[PBEsol] Y2NF2Br (P-6m2, No. 187): mean atomic volume = 17 Å³ per atom
[LDA] aluminium niobate (Cmmm, No. 65), +2% uniaxial strain along [001]: strain energy = 4.964 meV per atom, uniaxial stress σ (positive in tension) = 8.011 GPa
[optB88-vdW] SnNbS2Se2 (P3m1, No. 156): formation energy = -0.5 eV atom⁻¹
[PBEsol] MgCdS2 (P3m1), -2% uniaxial strain along [11-20] (remark: without LO-TO splitting): highest-frequency Γ mode without LO–TO splitting = 335 cm^-1